Simulation summary

A surface Hf atom (bonded to 6 O, and to N of the adsorbate; 1.1 Å below the adsorbate-free surface's top heavy atom) beside intact adsorbed pyridine on hydroxylated monoclinic HfO₂ (001) facet with 7.6 μ-OH groups per nm² (surface concentration Γ = 0.95 nm⁻²) was studied in PBEsol ΔSCF on r2SCAN+rVV10 geometries (remark: its lab check passed, but had no case like this; less sure for a transition metal in a compound), where its Hf 4f7/2 CLS relative to the substrate component equals -0.07 eV.